Computed values

Crystal; Space group; Functional; Colour CIELAB (L*); Colour CIELAB (a*); Colour CIELAB (b*); Colour CIELAB (C*)
La3Mg5; Cmmm; DFT-r2SCAN; 81; -1; 4; 5
Zr2AsP; P6_3/mmc; DFT-r2SCAN; 75; -1; 5; 5
SrAg2Ga; Pnma; DFT-r2SCAN; 83; 0.00; -2; 2
YPtAu; I4mm; DFT-r2SCAN; 73; 6; 6; 9